copper aluminum ditelluride (CuAlTe₂) (P3̄m1); DFT (PBEsol); lattice constant a 3.956 Å; unit cell dimension c 6.452 Å